Simulation summary

| formula | symmetry | system | method | result |
|---|---|---|---|---|
| Sc6P2SbAs3 | Cm | - | hybrid DFT (HSE06) | calculated bandgap 0.00 eV |
| rhombohedral Hf2Ti3Fe | R-3m | - | MACE-MPA-0 (machine-learned potential) | elastic stiffness constant C44 49.31 GPa; ν_VRH 0.335; longitudinal sound velocity vl (polycrystalline) 4.784 km s⁻¹; shear sound speed (polycrystalline) 2.386 km s⁻¹; θD^el 309.1 K |
| tetragonal HfPd2In | P4/mmm | (001) in-plane biaxial strain of +1.6% | DFT (r2SCAN) | atomic volume 18.4 Å³ per atom |
| CoNi2Ga | P4/mmm | -3% biaxial strain in the (001) plane, other dimensions held | PBEsol+DMFT | calculated bandgap 0.00 eV |
| RbYS2 | R-3m | +2.4% shear strain between [11-20] and [0001] | HSE06@PBE | calculated smallest valence-to-conduction band gap at the same k-point 4.072 eV |
| triclinic C6H22Br4N2Sn | P-1 | - | DFT (r2SCAN) | conduction-band effective mass 0.97 m₀ |
| InSc2CSn | P4/mmm | - | DFT (PBEsol) | formation energy from the elements -0.38 eV/atom |
| NiAs-type BaO | P63/mmc | -2.4% biaxial strain in the (11-20) plane | rigid-ion Morse (force field) | strain energy per atom 7.210 meV per atom; mean in-plane stress σ∥ (positive = tensile) -2.267 GPa |
| rhombohedral Ga3AlBP5 | R3m | - | DFT (PBEsol) | conduction-band effective mass 0.23 m₀ |
| tetragonal Y2AuPt3 | P4mm | - | vdW-DF-cx | formation energy from the elements -0.90 eV/atom |
| orthorhombic Ag3Zn6Ga2BO12 | I222 | +2.25% equibiaxial strain in (010), other strain components zero | DFT (r2SCAN) | mean nearest-neighbour distance 1.889 Å; shortest Zn–neighbor distance in the first coordination shell 2.009 Å; first-shell Zn bond distance (max.) 2.044 Å |
| LiMgAsO4 | I-4 | - | DFT (PBEsol) | formation energy from the elements -2.01 eV/atom |